Calculated properties

Zr5Fe (C2/m, No. 12) by EAM (force field) => wavenumber of the lowest-lying optical phonon at the Brillouin zone centre (negative if imaginary) 46.74 cm-1